DFT results

With r²SCAN+U, we obtain for a (100)-oriented monoclinic Ga2CrMoO6 surface (C2/c) (Ga-terminated, with O beneath) a filled surface states above valence top of 0.80 eV and a tensile surface stress averaged over directions of -1.5 N/m.